First-principles data

AgMg$_2$P$_2$O$_8$ (I4cm, #108)
functional: DFT-r2SCAN
atomic volume: 15 Å³ per atom

Hf$_3$ScN$_5$ (P$\bar{1}$, #2)
functional: DFT-r2SCAN
atomic volume: 13 Å³ per atom